Simulation summary

Q: What does DFT-r2SCAN give for RbPt(SO4)2 (P-1)?
A: The mean Rb on-site force constant is 28 N/m, the mean Pt on-site force constant is 473 N/m, the mean S on-site force constant is 1126 N/m and the mean O on-site force constant is 361 N/m.

Q: What does DFT-r2SCAN give for Ca2MgAu2 (P4/mbm)?
A: The principal component of the electric field gradient at the gold site is 12.7 ×10²¹ V/m², the Au quadrupolar asymmetry parameter ηQ is 0.41, the Au quadrupolar coupling magnitude is 168 MHz and the highest-frequency Au NQR line is 86.2 MHz.

Task: estimate the r2SCAN+rVV10 result for Cs2IrI2Cl4 (I4/mmm).
Answer: principal component of the electric field gradient at the iridium site 18.0 ×10²¹ V/m² and Ir quadrupolar asymmetry parameter ηQ 0.00

Task: estimate the DFT-r2SCAN result for the 193Ir Mössbauer effect in Ni2RuIr2 (Immm).
Answer: nuclear quadrupole splitting of Ir -1.09 mm/s, principal component of the electric field gradient at the iridium site -6.27 ×10²¹ V/m² and Ir quadrupolar asymmetry parameter ηQ 0.91

Q: What does DFT-r2SCAN give for CaIrSn5 (P4/mmm)?
A: The principal component of the electric field gradient at the iridium site is 8.43 ×10²¹ V/m² and the Ir quadrupolar asymmetry parameter ηQ is 0.00.

Task: estimate the DFT-HSE06 result for a C(La) center in lanthanum-oxygen glass (40 at.% La and 60 at.% O) (mean across sites) (remark: this method failed its lab check; a learned potential made the glass).
Answer: transition level ε(+/0) measured from the VBM 4.12 eV, donor ionization energy (+/0) 0.63 eV, acceptor ionization energy (0/-) 2.71 eV, transition level ε(0/-) measured down from the CBM 2.04 eV, transition level ε(+/-) measured from the VBM 3.42 eV and transition level ε(+/-) measured down from the CBM 1.34 eV

Task: estimate the DFT-r2SCAN result for NaHg2O2Cl (P6_222).
Answer: principal component of the electric field gradient at the mercury site -63.7 ×10²¹ V/m² and Hg quadrupolar asymmetry parameter ηQ 0.09

Task: estimate the r2SCAN+U result for CoPdO3 (R-3).
Answer: E_hull 48 meV/atom